Simulation summary

Formula	Symmetry	Theory	Result
Ta2NiAs	P2_1/m	vdW-DF-cx	DOS near EF (about ±0.2 eV) 0.516 states/eV per atom
Fe2Au6Ni	C2/m	r2SCAN+SOC	DOS near EF (about ±0.2 eV) 0.467 states/eV per atom; maximum local spin moment 3.320 Bohr magnetons; magnitude of the largest atomic orbital magnetic moment 0.053 Bohr magnetons